Relaxed structures from a DFT study of a Si vacancy near the interface of pseudomorphic Si0.5Ge0.5 on Si(001)

They can include metastable forms and reference structures, such as a clean host or a free molecule. Learned potentials proposed many of the starting structures, and made any amorphous part.

A periodic cell (Ge60Si179, charge -3, net moment 1 μB), relaxed in r2SCAN:
239
Lattice="12.174 0 0 0 12.174 0 0 0 33.1968" pbc="T T T"
Ge 10.327 5.505 0.643
Ge 7.904 0.629 0.667
Si 11.58 1.855 0.652
Si 3.03 3.055 0.713
Si 6.658 4.296 0.654
Ge 1.822 6.7 0.704
Si 5.455 7.994 0.675
Ge 9.11 9.191 0.684
Ge 0.619 10.34 0.685
Si 4.256 11.601 0.715
Ge 6.064 6.136 2.043
Ge 0.016 0.052 2.094
Si 3.64 1.237 2.099
Ge 7.237 2.479 2.092
Ge 10.981 3.659 2.082
Si 2.402 4.843 2.103
Ge 9.777 7.344 2.118
Si 1.219 8.525 2.116
Si 4.885 9.789 2.087
Si 8.474 10.991 2.109
Si 1.854 0.635 3.505
Si 5.436 1.809 3.506
Ge 9.116 3.061 3.509
Si 0.614 4.278 3.51
Ge 4.221 5.492 3.493
Ge 7.893 6.749 3.518
Si 11.629 7.898 3.511
Ge 3.052 9.168 3.503
Si 6.679 10.384 3.499
Ge 10.313 11.577 3.495
Si 6.074 0.014 4.893
Ge 1.213 2.445 4.936
Ge 4.856 3.633 4.938
Si 0.016 6.08 4.883
Si 3.641 7.32 4.897
Si 7.281 8.581 4.89
Ge 10.987 9.719 4.899
Si 2.461 11.021 4.898
Ge 9.717 1.228 4.983
Ge 8.489 4.888 4.96
Si 7.846 0.622 6.325
Ge 10.39 5.485 6.348
Ge 1.84 6.666 6.31
Ge 5.471 7.911 6.287
Ge 9.119 9.098 6.322
Ge 0.643 10.427 6.332
Si 4.264 11.605 6.274
Si 11.57 1.824 6.373
Si 3.031 3.063 6.361
Si 6.682 4.226 6.353
Ge 3.654 1.22 7.744
Si 7.26 2.417 7.718
Si 10.988 3.63 7.729
Ge 1.2 8.527 7.739
Ge 4.85 9.782 7.702
Ge 8.548 10.993 7.726
Si 0.006 0.043 7.786
Si 2.462 4.853 7.75
Ge 6.081 6.056 7.756
Si 9.716 7.284 7.761
Si 5.485 1.86 9.15
Ge 9.128 3.011 9.083
Si 7.923 6.688 9.13
Si 10.383 11.544 9.145
Si 1.821 0.617 9.165
Ge 0.631 4.233 9.163
Si 4.247 5.437 9.157
Ge 11.527 7.896 9.188
Ge 3.036 9.146 9.184
Ge 6.7 10.362 9.156
Si 4.839 3.631 10.547
Ge 8.517 4.862 10.529
Si 2.406 10.992 10.543
Ge 6.109 0.055 10.584
Ge 9.741 1.176 10.559
Si 1.271 2.408 10.582
Si 0.039 6.067 10.573
Ge 3.662 7.253 10.592
Ge 7.313 8.487 10.577
Si 10.918 9.747 10.56
Ge 0.592 10.347 11.946
Si 7.941 0.603 12.019
Ge 11.611 1.79 11.981
Si 3.062 3.029 11.976
Ge 6.674 4.204 11.972
Ge 10.379 5.473 11.96
Si 1.827 6.616 11.984
Si 5.493 7.865 11.987
Si 9.13 9.168 11.969
Ge 4.22 11.587 11.965
Si 3.661 1.237 13.378
Si 7.344 2.401 13.395
Ge 10.968 3.631 13.428
Si 2.44 4.822 13.387
Ge 6.059 6.053 13.435
Ge 9.701 7.323 13.376
Ge 1.225 8.465 13.355
Ge 4.89 9.709 13.358
Si 8.566 10.963 13.369
Si 12.167 12.134 13.4
Ge 1.837 0.587 14.763
Ge 5.503 1.799 14.805
Si 9.115 3.026 14.8
Si 0.647 4.238 14.79
Si 4.219 5.41 14.827
Si 7.92 6.64 14.804
Ge 11.551 7.921 14.823
Ge 3.07 9.049 14.815
Ge 6.742 10.357 14.787
Si 10.367 11.53 14.773
Ge 9.745 1.18 16.193
Ge 1.225 2.423 16.23
Si 4.866 3.62 16.222
Si 8.525 4.831 16.176
Ge 0.019 6.038 16.216
Si 3.659 7.215 16.221
Ge 7.328 8.471 16.206
Si 10.958 9.761 16.211
Ge 2.449 10.922 16.228
Si 6.114 12.148 16.237
Si 7.934 0.547 17.624
Si 11.573 1.768 17.63
Si 3.078 2.983 17.631
Si 6.71 4.231 17.556
Si 10.327 5.419 17.578
Si 1.852 6.662 17.616
Si 5.469 7.864 17.579
Si 9.166 9.113 17.592
Si 0.593 10.315 17.608
Si 4.301 11.543 17.598
Si 7.318 2.405 18.938
Si 6.099 6.046 18.934
Si 9.756 7.268 18.925
Si 4.882 9.704 18.93
Si 3.639 1.133 19.015
Si 10.954 3.607 18.951
Si 2.447 4.819 18.964
Si 1.223 8.49 18.966
Si 8.592 10.904 19.011
Si 0.018 12.116 19.012
Si 5.49 1.806 20.304
Si 9.146 2.987 20.322
Si 0.612 4.191 20.313
Si 4.276 5.454 20.303
Si 7.923 6.672 20.288
Si 11.556 7.865 20.312
Si 3.066 9.129 20.306
Si 6.708 10.318 20.293
Si 1.833 0.445 20.436
Si 10.444 11.429 20.439
Si 0.032 6.046 21.643
Si 3.631 7.282 21.634
Si 6.105 12.158 21.65
Si 9.787 1.152 21.685
Si 1.222 2.358 21.677
Si 4.87 3.636 21.659
Si 8.539 4.844 21.654
Si 7.297 8.499 21.653
Si 11.152 9.592 21.872
Si 2.358 10.737 21.881
Si 7.928 0.588 23.014
Si 3.012 3.117 23.013
Si 6.695 4.269 23.007
Si 10.372 5.446 23.006
Si 1.724 6.987 22.985
Si 5.446 7.938 22.995
Si 9.137 9.093 22.986
Si 4.261 11.583 22.987
Si 11.625 1.66 23.071
Si 0.911 9.442 23.68
Si 3.626 1.255 24.349
Si 10.984 3.585 24.346
Si 2.371 5.043 24.286
Si 6.066 6.113 24.349
Si 7.306 2.435 24.356
Si 9.739 7.294 24.369
Si 4.862 9.783 24.37
Si 8.551 10.937 24.364
Si 0.1 11.889 24.373
Si 11.637 8.145 25.482
Si 2.844 9.284 25.478
Si 1.794 0.656 25.715
Si 5.457 1.861 25.701
Si 9.132 3.063 25.709
Si 0.6 4.348 25.68
Si 4.204 5.55 25.677
Si 7.895 6.715 25.706
Si 6.701 10.371 25.706
Si 10.366 11.598 25.724
Si 12.166 6.263 26.922
Si 3.545 7.451 26.918
Si 1.211 2.514 27.041
Si 4.842 3.712 27.037
Si 2.445 11.006 27.041
Si 6.077 0.031 27.06
Si 9.73 1.246 27.069
Si 8.512 4.899 27.059
Si 7.288 8.547 27.065
Si 10.925 9.755 27.055
Si 10.368 5.572 28.348
Si 5.397 7.967 28.342
Si 7.897 0.649 28.423
Si 11.566 1.883 28.406
Si 3.032 3.097 28.413
Si 6.673 4.3 28.408
Si 1.8 6.773 28.354
Si 9.11 9.165 28.43
Si 0.599 10.396 28.386
Si 4.248 11.605 28.42
Si 10.958 3.73 29.736
Si 2.42 4.946 29.74
Si 6.034 6.143 29.733
Si 0.004 0.046 29.761
Si 3.641 1.264 29.773
Si 7.278 2.473 29.78
Si 9.716 7.337 29.772
Si 1.203 8.578 29.756
Si 4.855 9.77 29.76
Si 8.503 10.996 29.784
Si 1.826 0.644 31.144
Si 9.127 3.096 31.108
Si 0.611 4.306 31.114
Si 4.237 5.525 31.133
Si 7.867 6.734 31.112
Si 11.552 7.956 31.116
Si 3.033 9.168 31.13
Si 6.67 10.38 31.133
Si 10.349 11.615 31.12
Si 5.453 1.868 31.151
Si 6.041 0.023 32.495
Si 9.759 1.27 32.48
Si 1.224 2.479 32.498
Si 4.827 3.69 32.512
Si 8.461 4.895 32.47
Si 12.17 6.129 32.462
Si 3.656 7.355 32.501
Si 7.268 8.553 32.491
Si 10.948 9.783 32.472
Si 2.463 10.993 32.505

A periodic cell (Ge60Si179, charge -3, net moment 1 μB), relaxed in r2SCAN:
239
Lattice="12.174 0 0 0 12.174 0 0 0 33.1968" pbc="T T T"
Ge 7.904 0.595 0.69
Si 11.586 1.818 0.673
Si 3.044 3.024 0.73
Si 6.673 4.265 0.67
Ge 10.342 5.47 0.664
Ge 1.83 6.672 0.713
Si 5.464 7.966 0.685
Ge 9.114 9.165 0.697
Ge 0.626 10.311 0.695
Si 4.264 11.576 0.724
Ge 0.023 0.02 2.109
Si 3.649 1.209 2.113
Ge 7.247 2.452 2.108
Ge 10.995 3.628 2.099
Si 2.412 4.818 2.111
Ge 6.073 6.11 2.051
Ge 9.783 7.318 2.126
Si 1.225 8.499 2.123
Si 4.891 9.765 2.094
Si 8.477 10.961 2.126
Si 1.86 0.616 3.515
Si 5.442 1.793 3.518
Ge 9.124 3.043 3.521
Si 0.624 4.259 3.519
Ge 4.227 5.478 3.5
Ge 7.897 6.731 3.526
Si 11.632 7.881 3.517
Ge 3.055 9.152 3.508
Si 6.68 10.364 3.511
Ge 10.316 11.558 3.506
Si 6.079 -0.001 4.9
Ge 1.219 2.429 4.944
Ge 4.859 3.62 4.943
Si 0.021 6.066 4.886
Si 3.645 7.308 4.9
Si 7.284 8.565 4.896
Ge 10.991 9.702 4.906
Si 2.465 11.005 4.904
Ge 9.723 1.212 4.991
Ge 8.493 4.874 4.965
Si 7.848 0.617 6.328
Ge 10.391 5.481 6.349
Ge 1.841 6.662 6.311
Ge 5.471 7.905 6.29
Ge 9.119 9.092 6.324
Ge 0.644 10.421 6.334
Si 4.266 11.599 6.278
Si 11.572 1.818 6.377
Si 3.033 3.058 6.365
Si 6.683 4.221 6.355
Ge 3.655 1.217 7.745
Si 7.261 2.415 7.718
Si 10.987 3.629 7.727
Si 2.46 4.852 7.748
Ge 1.201 8.525 7.739
Ge 4.851 9.78 7.702
Ge 8.549 10.991 7.725
Si 0.006 0.041 7.786
Ge 6.08 6.053 7.755
Si 9.717 7.282 7.76
Si 5.483 1.867 9.147
Ge 9.126 3.018 9.08
Si 7.92 6.695 9.126
Si 10.381 11.55 9.143
Si 1.819 0.624 9.163
Ge 0.626 4.242 9.159
Si 4.243 5.445 9.153
Ge 11.525 7.905 9.184
Ge 3.033 9.155 9.181
Ge 6.699 10.37 9.153
Si 4.833 3.642 10.538
Ge 8.514 4.872 10.521
Si 2.402 11.002 10.539
Ge 6.107 0.065 10.578
Ge 9.738 1.185 10.554
Si 1.264 2.419 10.574
Si 0.035 6.079 10.566
Ge 3.66 7.265 10.584
Ge 7.313 8.499 10.568
Si 10.915 9.756 10.557
Ge 10.372 5.493 11.95
Ge 0.586 10.367 11.941
Si 7.935 0.622 12.011
Ge 11.604 1.808 11.975
Si 3.051 3.052 11.962
Ge 6.667 4.223 11.959
Si 1.822 6.639 11.972
Si 5.49 7.888 11.972
Si 9.125 9.185 11.962
Ge 4.214 11.607 11.957
Ge 1.22 8.486 13.347
Ge 4.886 9.73 13.346
Si 3.647 1.263 13.359
Si 7.333 2.425 13.381
Ge 10.958 3.655 13.415
Si 2.435 4.85 13.371
Ge 6.058 6.08 13.414
Ge 9.694 7.342 13.369
Si 8.559 10.982 13.359
Si 12.159 12.155 13.393
Ge 1.829 0.618 14.751
Ge 5.482 1.837 14.78
Si 9.1 3.062 14.784
Si 0.637 4.275 14.768
Si 4.216 5.454 14.8
Si 7.909 6.664 14.793
Ge 11.543 7.949 14.812
Ge 3.065 9.08 14.802
Ge 6.735 10.383 14.775
Si 10.355 11.56 14.762
Si 6.087 0.011 16.202
Ge 9.725 1.219 16.17
Ge 1.22 2.468 16.202
Si 4.867 3.674 16.187
Si 8.514 4.861 16.172
Ge 0.01 6.068 16.203
Si 3.655 7.25 16.205
Ge 7.318 8.495 16.194
Si 10.944 9.79 16.197
Ge 2.445 10.954 16.213
Si 7.89 0.605 17.582
Si 11.554 1.834 17.588
Si 3.08 3.058 17.582
Si 6.694 4.269 17.553
Si 10.316 5.457 17.569
Si 1.847 6.697 17.595
Si 5.461 7.892 17.573
Si 9.152 9.145 17.578
Si 0.582 10.356 17.583
Si 4.295 11.574 17.585
Si 12.171 0.012 18.944
Si 3.661 1.222 18.941
Si 7.299 2.444 18.936
Si 10.948 3.654 18.947
Si 6.084 6.08 18.94
Si 9.742 7.302 18.922
Si 1.213 8.528 18.936
Si 4.878 9.731 18.928
Si 8.523 10.959 18.943
Si 2.444 4.866 18.951
Si 1.833 0.605 20.302
Si 5.477 1.832 20.312
Si 9.128 3.044 20.311
Si 0.604 4.273 20.306
Si 4.258 5.494 20.313
Si 7.913 6.703 20.295
Si 11.558 7.9 20.29
Si 3.052 9.143 20.286
Si 6.702 10.336 20.303
Si 10.355 11.553 20.308
Si 9.744 1.207 21.663
Si 1.216 2.436 21.656
Si 4.862 3.665 21.669
Si 8.539 4.886 21.667
Si 0.051 6.116 21.674
Si 3.604 7.312 21.668
Si 7.31 8.518 21.68
Si 11.01 9.735 21.669
Si 2.391 10.933 21.665
Si 6.073 12.161 21.664
Si 7.91 0.592 23.015
Si 11.59 1.761 23.028
Si 3.015 3.112 23.029
Si 6.7 4.278 23.016
Si 10.385 5.496 23.016
Si 5.445 7.933 23.01
Si 9.171 9.11 23.014
Si 4.227 11.552 23.011
Si 1.736 6.999 23.081
Si 0.713 10.051 23.078
Si 2.394 5.025 24.314
Si 0.038 12.019 24.313
Si 3.624 1.235 24.352
Si 7.305 2.434 24.363
Si 10.983 3.636 24.355
Si 6.102 6.116 24.371
Si 9.895 7.344 24.416
Si 4.717 9.699 24.405
Si 8.506 10.927 24.37
Si 11.865 8.015 25.65
Si 2.736 9.035 25.626
Si 1.805 0.577 25.708
Si 5.463 1.827 25.709
Si 9.145 3.04 25.713
Si 0.625 4.303 25.712
Si 4.243 5.513 25.709
Si 7.98 6.72 25.696
Si 6.629 10.319 25.692
Si 10.364 11.527 25.712
Si 1.217 2.44 27.042
Si 3.612 7.353 27.045
Si 2.427 10.906 27.042
Si 9.751 1.198 27.058
Si 4.858 3.668 27.055
Si 8.532 4.876 27.066
Si 12.172 6.141 27.058
Si 7.301 8.519 27.067
Si 10.98 9.691 27.061
Si 6.073 12.161 27.059
Si 7.909 0.6 28.413
Si 11.572 1.832 28.421
Si 3.04 3.042 28.42
Si 6.693 4.262 28.418
Si 10.362 5.486 28.422
Si 1.829 6.689 28.436
Si 5.459 7.904 28.406
Si 9.132 9.136 28.422
Si 0.604 10.364 28.43
Si 4.24 11.553 28.411
Si 0.011 0.01 29.792
Si 3.65 1.211 29.778
Si 7.298 2.426 29.78
Si 10.957 3.654 29.786
Si 2.438 4.868 29.792
Si 6.075 6.084 29.78
Si 9.725 7.303 29.784
Si 1.217 8.531 29.783
Si 4.869 9.732 29.77
Si 8.517 10.958 29.788
Si 5.465 1.827 31.15
Si 9.128 3.034 31.143
Si 0.617 4.25 31.149
Si 7.896 6.694 31.146
Si 11.559 7.92 31.134
Si 3.049 9.132 31.145
Si 6.681 10.351 31.141
Si 10.352 11.578 31.139
Si 1.837 0.61 31.162
Si 4.261 5.474 31.162
Si 9.761 1.221 32.512
Si 1.235 2.435 32.529
Si 4.85 3.644 32.53
Si 8.484 4.853 32.495
Si 0.004 6.091 32.477
Si 3.669 7.316 32.513
Si 7.276 8.523 32.501
Si 10.954 9.747 32.487
Si 2.474 10.958 32.519
Si 6.052 12.165 32.506

A periodic cell (Ge60Si179, charge -3, net moment 1 μB), relaxed in r2SCAN:
239
Lattice="12.174 0 0 0 12.174 0 0 0 33.1968" pbc="T T T"
Ge 7.909 0.591 0.678
Si 11.59 1.819 0.659
Si 3.043 3.023 0.715
Si 6.672 4.269 0.657
Ge 10.34 5.474 0.65
Ge 1.831 6.673 0.705
Si 5.464 7.968 0.675
Ge 9.116 9.162 0.688
Ge 0.629 10.31 0.687
Si 4.271 11.571 0.71
Ge 6.072 6.111 2.043
Ge 0.026 0.022 2.099
Si 3.654 1.208 2.099
Ge 7.248 2.452 2.093
Ge 10.993 3.63 2.086
Si 2.411 4.816 2.101
Ge 9.783 7.318 2.12
Si 1.226 8.498 2.118
Si 4.894 9.764 2.088
Si 8.48 10.959 2.118
Si 1.864 0.616 3.506
Si 5.444 1.793 3.508
Ge 9.124 3.043 3.511
Si 0.623 4.259 3.511
Ge 4.226 5.476 3.492
Ge 7.896 6.731 3.521
Si 11.633 7.881 3.513
Ge 3.057 9.151 3.504
Si 6.682 10.364 3.505
Ge 10.319 11.559 3.499
Si 6.08 0 4.895
Ge 1.22 2.429 4.936
Ge 4.86 3.619 4.938
Si 0.02 6.065 4.882
Si 3.645 7.306 4.897
Si 7.284 8.565 4.893
Ge 10.992 9.703 4.902
Si 2.466 11.006 4.9
Ge 9.723 1.213 4.985
Ge 8.493 4.873 4.96
Si 7.849 0.618 6.326
Ge 10.391 5.48 6.346
Ge 1.841 6.661 6.309
Ge 5.472 7.905 6.289
Ge 9.12 9.093 6.323
Ge 0.645 10.422 6.332
Si 4.266 11.601 6.275
Si 11.573 1.818 6.374
Si 3.033 3.058 6.362
Si 6.683 4.22 6.353
Ge 3.655 1.218 7.745
Si 7.261 2.415 7.718
Si 10.987 3.628 7.727
Si 2.46 4.851 7.749
Ge 1.201 8.525 7.739
Ge 4.851 9.781 7.702
Ge 8.549 10.992 7.726
Si 0.007 0.042 7.786
Ge 6.08 6.052 7.755
Si 9.716 7.281 7.76
Si 5.483 1.867 9.15
Ge 9.126 3.018 9.082
Si 7.919 6.694 9.128
Si 10.381 11.552 9.146
Si 1.818 0.625 9.166
Ge 0.625 4.241 9.162
Si 4.243 5.444 9.155
Ge 11.524 7.905 9.186
Ge 3.034 9.156 9.183
Ge 6.699 10.372 9.155
Si 4.833 3.642 10.544
Ge 8.512 4.871 10.527
Si 2.403 11.002 10.543
Ge 6.107 0.067 10.585
Ge 9.737 1.185 10.56
Si 1.263 2.42 10.58
Si 0.032 6.079 10.57
Ge 3.659 7.265 10.587
Ge 7.312 8.499 10.572
Si 10.915 9.757 10.56
Ge 0.587 10.368 11.946
Si 7.935 0.623 12.022
Ge 11.602 1.81 11.984
Si 3.051 3.051 11.971
Ge 6.665 4.222 11.969
Ge 10.369 5.494 11.957
Si 1.82 6.639 11.976
Si 5.489 7.887 11.978
Si 9.124 9.186 11.967
Ge 4.215 11.607 11.964
Si 3.648 1.262 13.371
Si 7.332 2.425 13.396
Ge 10.954 3.657 13.428
Si 2.431 4.85 13.378
Ge 6.056 6.082 13.424
Ge 9.691 7.345 13.378
Ge 1.218 8.486 13.352
Ge 4.887 9.729 13.354
Si 8.559 10.982 13.369
Si 12.16 12.156 13.401
Ge 1.829 0.619 14.763
Ge 5.483 1.831 14.8
Si 9.095 3.068 14.803
Si 0.635 4.276 14.78
Si 4.211 5.455 14.809
Si 7.905 6.67 14.807
Ge 11.542 7.95 14.819
Ge 3.063 9.079 14.809
Ge 6.735 10.378 14.787
Si 10.357 11.559 14.772
Ge 9.726 1.218 16.18
Ge 1.219 2.469 16.217
Si 4.862 3.676 16.197
Si 8.508 4.874 16.194
Ge 0.009 6.073 16.215
Si 3.651 7.252 16.217
Ge 7.315 8.496 16.219
Si 10.945 9.789 16.208
Ge 2.441 10.951 16.224
Si 6.088 12.172 16.223
Si 7.899 0.592 17.595
Si 11.554 1.829 17.604
Si 3.078 3.065 17.599
Si 6.679 4.283 17.569
Si 10.319 5.467 17.588
Si 1.843 6.704 17.611
Si 5.449 7.896 17.593
Si 9.159 9.142 17.598
Si 0.582 10.351 17.599
Si 4.288 11.564 17.604
Si 3.658 1.222 18.947
Si 7.296 2.444 18.922
Si 12.17 0.003 18.962
Si 10.947 3.655 18.954
Si 2.441 4.877 18.97
Si 6.057 6.09 18.971
Si 9.757 7.31 18.957
Si 1.211 8.528 18.965
Si 4.856 9.723 18.964
Si 8.544 10.952 18.971
Si 1.833 0.602 20.312
Si 5.481 1.844 20.3
Si 9.119 3.033 20.298
Si 0.601 4.276 20.316
Si 7.908 6.703 20.297
Si 11.576 7.905 20.346
Si 3.028 9.139 20.345
Si 6.701 10.337 20.304
Si 4.221 5.526 20.368
Si 10.384 11.524 20.357
Si 6.095 0.009 21.648
Si 8.511 4.864 21.65
Si 9.749 1.209 21.66
Si 1.215 2.437 21.651
Si 4.854 3.664 21.665
Si 0.033 6.092 21.712
Si 7.306 8.519 21.676
Si 2.401 10.96 21.706
Si 3.526 7.323 21.778
Si 11.077 9.727 21.77
Si 7.922 0.601 23.012
Si 11.575 1.812 23.018
Si 3.027 3.061 23.02
Si 6.686 4.269 23.014
Si 10.335 5.473 23
Si 5.447 7.933 23.017
Si 9.164 9.111 23.017
Si 4.272 11.573 22.998
Si 1.653 6.872 23.248
Si 0.779 10.177 23.236
Si 2.395 4.911 24.339
Si 0.036 12.134 24.334
Si 3.646 1.223 24.357
Si 7.305 2.434 24.361
Si 10.96 3.648 24.36
Si 6.071 6.1 24.366
Si 9.788 7.294 24.387
Si 4.822 9.749 24.383
Si 8.537 10.943 24.365
Si 11.803 7.873 25.483
Si 2.806 9.166 25.474
Si 1.822 0.616 25.721
Si 5.472 1.836 25.714
Si 9.137 3.031 25.718
Si 0.61 4.259 25.727
Si 4.223 5.503 25.706
Si 7.923 6.693 25.703
Si 6.686 10.345 25.7
Si 10.386 11.537 25.705
Si 3.569 7.403 26.944
Si 12.158 6.119 27.023
Si 11.037 9.639 26.95
Si 2.448 10.926 27.01
Si 6.087 -0.001 27.063
Si 9.752 1.191 27.064
Si 1.218 2.437 27.073
Si 4.859 3.674 27.061
Si 8.521 4.864 27.069
Si 7.303 8.519 27.059
Si 7.916 0.602 28.42
Si 11.571 1.819 28.429
Si 3.044 3.052 28.428
Si 6.69 4.259 28.425
Si 10.359 5.479 28.41
Si 1.822 6.711 28.38
Si 5.423 7.916 28.355
Si 9.178 9.121 28.363
Si 0.617 10.34 28.373
Si 4.247 11.561 28.4
Si 3.653 1.213 29.773
Si 7.3 2.426 29.785
Si 10.958 3.652 29.779
Si 2.438 4.896 29.765
Si 6.059 6.102 29.752
Si 9.732 7.304 29.763
Si 1.219 8.531 29.757
Si 4.866 9.731 29.75
Si 8.541 10.937 29.755
Si 0.014 12.154 29.764
Si 1.835 0.599 31.143
Si 5.467 1.824 31.148
Si 9.131 3.037 31.14
Si 0.623 4.26 31.13
Si 4.258 5.484 31.146
Si 7.89 6.703 31.118
Si 11.564 7.919 31.116
Si 3.048 9.132 31.128
Si 6.694 10.34 31.11
Si 10.359 11.567 31.123
Si 9.767 1.216 32.498
Si 1.237 2.434 32.506
Si 4.847 3.649 32.517
Si 8.479 4.862 32.477
Si 0.005 6.094 32.466
Si 3.668 7.321 32.503
Si 7.277 8.523 32.489
Si 10.957 9.742 32.477
Si 2.476 10.954 32.507
Si 6.063 12.154 32.487
